First-principles data

optB88-vdW predicts that Si5C (I-4m2, #119) (+1% uniaxial strain along [001]) has a calculated band-gap energy of 0.00 eV. PBE gives ZnMgSe2 (R3m, #160) a calculated band-gap energy of 1.55 eV.